DFT-LDA gives hexagonal Al1 C3 Nb4 [P6_3/mmc, hexagonal] (remark: doubtful: it includes the strain energy of another functional's geometry) a formation energy from the elements of -0.65 eV/atom.